NbAu2 [I4/mmm], (001) surface, 12.1 Å film
functional: DFT (r2SCAN)
remark: doubtful
mean density of states in a window of roughly ±0.2 eV centred on EF: 0.758 states/eV per atom